Simulation summary

LAK + Boltzmann transport with a constant relaxation time gives hexagonal Al3Zr3C5 [P6_3/mmc, no. 194] (r²SCAN geometry) (remark: the same calculation in r2SCAN missed its lab check on Hall coefficients for a constant mean free path; so anisotropic that a polycrystal's value can lie far from the mean; numerically unsure, as it hardly conducts in one direction) a low-field Hall coefficient R0 for H ∥ a at T = 295 K of -6.54 ×10⁻¹⁰ m³/C, a low-field ordinary Hall coefficient RH at 295 K for B ∥ c of -5.19 ×10⁻¹⁰ m³/C and an orientationally averaged weak-field ordinary Hall coefficient at 295 K of -6.09 ×10⁻¹⁰ m³/C.

r²SCAN on r²SCAN+rVV10 geometries gives a surface Hf atom (bonded to 6 O, and to O of the adsorbate; 1.3 Å below the adsorbate-free surface's top heavy atom; one of 2 alike) beside intact adsorbed HCOOH on bare monoclinic-phase HfO2 (-111) substrate (θ = 0.76 nm⁻²) (remark: at best metastable, as a reacted form is lower) a Bader atomic charge q(Hf) in the electronic ground state of 2.67 e, a Hf Bader charge (core-hole state, incl. hole charge) of 2.80 e and a highest minus lowest initial-state Hf 4f7/2 core-level shift (CLS) among like atoms of 0.21 eV.

optB88-vdW//r²SCAN+rVV10 gives the reaction EtOH → C2H5O* + H* (by C-H scission, with further changes of bonds; EtOH = ethanol) on bare C54-TiSi2(001) (1.57 nm² cell) (remark: not checked against measurements; other bonds change too; the slab has a lower form) a ΔE_rxn (separated reactants → adsorbed products) of -0.24 eV.

RPBE-D3//r²SCAN+rVV10 gives EtSH adsorbed on β-Si3N4(0001) with 6.0 OH and 6.0 NH per nm² (molecular adsorption, coverage 0.67 nm⁻²) (remark: not checked against measurements; the surface is metastable, as it has a lower form) a ΔE_ads (negative means binding) of -0.48 eV.

detailed balance with unit sticking on rev-vdW-DF2 gives CH2CHNCH2 adsorbed on the Si-terminated NiSi2(111) surface (remark: this method missed its lab check on binding energies) a log10(kd/s⁻¹) for desorption at 200 °C of -1.4, a log10(kd/s⁻¹) for desorption at 300 °C of 2.1 and a log10(kd/s⁻¹) for desorption at 400 °C of 4.5.

RPBE gives a homoepitaxial Ag adatom on Ag(111) (remark: the same calculation in r2SCAN+rVV10 missed its lab check on metal adatoms) an adsorption energy relative to the free atom (negative = bound) of -1.540 eV.

rev-vdW-DF2 gives the surface reaction CH3C(CH2)CC(CH2)CH3(ads) + O(ads) → CH3C(CH)CC(CH2)CH3(ads) + OH(ads) on Ru(10-11) (remark: this method missed its lab check) a reaction barrier referenced to the separately adsorbed reactants of 1.16 eV.

RPBE on r²SCAN+rVV10 geometries gives one Co atom on free-standing pristine monolayer 1T-PtS2 (remark: the same calculation in r2SCAN+rVV10 missed its lab check) an E_sheet + E_free atom − E_sheet+atom at the most stable site of 2.55 eV and a transition-state energy for penetration relative to the free atom of -0.04 eV.

LDA gives gallium-doped wurtzite Al0.67Sc0.33N (8.33% of cation sites) ((0001) film, -3% biaxial strain, Al28Sc16Ga4N48 SQS cell, homogeneous polarization switching via the h-BN-like structure) a Ps along c (ΔP/2) of 130.5 μC/cm2.

ωB97M-V//ωB97X-D3(BJ) predicts that the gas-phase dissociative ionization e⁻ + Ru(allyl)I(CO) → Ru(allyl)I + CO⁺ + 2 e⁻ (remark: not checked against measurements) has a thermochemical onset at 0 K of 16.01 eV.

r²SCAN predicts that w-GaN:(Mg,O) with Mg substituting 4.17% of cations and O substituting 4.17% of anions (zero stress, one Ga46Mg2N46O2 special quasirandom structure (SQS), single-domain) (remark: not checked against measurements) has a stiffness coefficient C11 of 349 GPa, a stiffness coefficient C12 of 130 GPa, a stiffness coefficient C13 of 95 GPa, a stiffness coefficient C33 of 380 GPa and a stiffness coefficient C44 of 94 GPa.

scalar-relativistic r²SCAN predicts that an isolated pair of neutral Co and Te atoms (lowest electronic state found, spin-unrestricted) has a net unpaired electron count at an internuclear distance of 0.8 Å of 1, a net unpaired electron count at an internuclear distance of 0.9 Å of 1, a net unpaired electron count at an internuclear distance of 1 Å of 1, a net unpaired electron count at an internuclear distance of 1.1 Å of 1, a net unpaired electron count at an internuclear distance of 1.2 Å of 3 and a net unpaired electron count at an internuclear distance of 1.3 Å of 3.